Crystal & Symmetry & Case & Functional & Work function [eV] \\
\hline
LuNi₄Cd & F4̄3m, cubic & (100) surface plane, Cd-terminated, with 2 Ni beneath & r2SCAN meta-GGA & 4.29 \\